Simulation summary

With r2SCAN meta-GGA, we obtain for Mg₅Sn₆ [Immm] a shortest Mg–Sn bond length of 3.01 angstrom and a minimum Sn–Sn interatomic distance of 3.12 angstrom.